Calculated properties

Within LAK on r²SCAN geometries, an O atom (bonded to 1 In and 2 Ga; 2.77 Å from the defect) at interstitial H (charge -1; as a hydroxyl; nearest metals Ga at 2.3 Å, Ga at 2.5 Å, In at 2.7 Å, In at 2.9 Å and Ga at 2.9 Å) in InGaZnO₄ (amorphous, quench rate = 3 K/ps) (remark: such values missed their lab check; a learned potential made the glass; it may ionize in a larger cell; metals trap two of the electrons, and in HSE06 such forms are almost never as stable as charge +1; includes a lasting rearrangement of the glass) is found to have a ¹⁷O C_Q of 5.38 MHz.
Within transition-state theory on r²SCAN+rVV10, the reaction RuCpEt(CO)2 → Ru(C5H5)Et(CO)* + CO (RuCpEt(CO)2 = dicarbonyl(cyclopentadienyl)(ethyl)ruthenium) at a full inhibitor layer of acetic acid (bound by AcOH + OH* → C2H3O2* + H2O; 0.7 per nm²) on methylated amorphous SiO2 (a model of SiOCH), with 2.8 Si-CH3 and 1.4 OH per nm² (1.45 nm² cell, gas at 10 Pa) (remark: not checked against measurements; from a constrained structure, not a true saddle; one patch of a glass that a learned potential made; the slab may have a lower form; with estimated vibrations) is found to have a log10(A / s⁻¹) for the reaction from the adsorbed state at 250 °C of 12.4 and a log k (base 10, k in s⁻¹) for the surface reaction from the adsorbed state at 250 °C of -8.8.